formula & symmetry & system & theory & electronic density of states near the Fermi level (within about 0.4 eV) [states/eV per atom] \\
\hline
YNiCuZn & R3m & neutral Y-on-Cu antisite defect, supercell of 32 atoms & HISS & 0.475 \\
Ti2Ni9Sb & P4/mmm & Pb substituting for Sb, 1 in 4 & rev-vdW-DF2 & 0.464 \\